Computed values

[optB88-vdW//rev-vdW-DF2] elementary step *AlH2(Me-amd) → *AlH2 + *Me-amd on the Al/Sc termination of Al3Sc(111), Me-amd: N,N'-dimethylacetamidinate (remark: this method puts whole depositions too far uphill): reaction energy with each species adsorbed separately = -0.43 eV
[rev-vdW-DF2] the reaction Ti(N(CH3)2)3(Cp)* + H* → Ti(N(CH3)2)2(Cp)* + HN(CH3)2* on Si-terminated C49-TiSi2(021) (axes a < c < b) (remark: this method puts whole depositions too far uphill): reaction energy with each species adsorbed separately = -1.05 eV
[r2SCAN+rVV10//rev-vdW-DF2] the reaction CH3NH* → CH3N* + H* on Al-terminated Al3Ti(110) (remark: not checked against measurements): reaction energy with each species adsorbed separately = -0.07 eV
[r2SCAN+rVV10//rev-vdW-DF2] the reaction Co(iPr-dad)* → Co(CH3CH(CH3)NCHCNCH(CH3)CH3)* + H* on Si-terminated CoSi2(111), iPr-dad: 1,4-diisopropyl-1,4-diazabutadiene (remark: this method puts whole depositions too far uphill): reaction energy with each species adsorbed separately = -0.48 eV
[RPBE//rev-vdW-DF2] elementary step CH2CH* + O* → CH2C* + OH* on W(110) (remark: not checked against measurements): reaction energy with each species adsorbed separately = 1.08 eV
[HSE06-D3(BJ)//r2SCAN+rVV10] chlorine-terminated Si(001)-2×1 surface, reaction SiH4(g) + Cl* → SiH3* + HCl(g) (exchange with a surface group; the two bonds swap partners) at a surface Ge atom next to Ge, 2.36 nm² cell (remark: not checked against measurements; other bonds change too): reaction energy after desorption of the gaseous product, relative to the separated reactants = 0.08 eV, reaction energy from separated reactants to adsorbed products, before desorption = 0.19 eV
[rev-vdW-DF2] reaction Mo(CH2CHCH2)Cp(CO)* → Mo(CH2CHCH2)(Cp)* + CO* on Mo(111) (remark: this method puts whole depositions too far uphill): reaction energy with each species adsorbed separately = -0.22 eV
[RPBE//r2SCAN+rVV10] otherwise clean Si(001)-2×1, reaction GeH3* → GeH2* + H* (decomposition of an adsorbed fragment; the group's H moves to a surface Si atom that is bonded to its site, and its Ge atom bonds to a surface Si atom that is bonded to its site) at neighbouring atoms of two dimers in one row (Si-GeH3 and Si-H), 2.36 nm² cell (remark: not checked against measurements; a state with two lone dangling bonds may have a lower, spin-polarized form; the path was followed in a higher electronic state): reaction energy = -0.07 eV